compound, space group, system, method, remark, core-level Sb 3d binding-energy shift (relative to Sb on Ge's site at charge +1) [eV]
diamond-cubic Ge, Fd-3m, "Sb on Ge's site next to interstitial F, at the measured lattice, charge 0, atom: Sb with 1 F at 2.31 Å and 4 Ge at 2.62 to 2.63 Å, part of the defect", PBEsol ΔSCF on r2SCAN geometries, "such values missed their lab check, which had only other elements; one k-point can split like atoms by about 0.3 eV", -0.26